Within DFT (r2SCAN), Pd3ZnO6 (space group Cmmm) is found to have a median optical transition energy E_med of 2.669 eV.